Mn4Fe3Se8 (P-3m1), (0001) surface
functional: r²SCAN
E_surf: 0.50 J m⁻²

LiSiB6 (Cmce), (110) surface
functional: r²SCAN
E_surf: 2.48 J m⁻²

Cd5MnO4(OH)7F2 (P3m1), (11-21) surface, nonmagnetic calculation
functional: r2SCAN+rVV10
E_surf: 0.40 J m⁻²

413 MAX phase AlTi4N3, (20-23) surface
functional: r²SCAN
E_surf: 2.24 J m⁻²

ScMnSi (P-62m), (11-21) surface
functional: r²SCAN
E_surf: 1.59 J m⁻²

Co6Si2B (P-62m), (10-10) surface
functional: r²SCAN
E_surf: 2.16 J m⁻²

HfSnSe3 (Pnma), (100) surface
functional: r²SCAN
E_surf: 0.12 J m⁻²

YMn2Si2 (I4/mmm), (105) surface
functional: r²SCAN
E_surf: 1.76 J m⁻²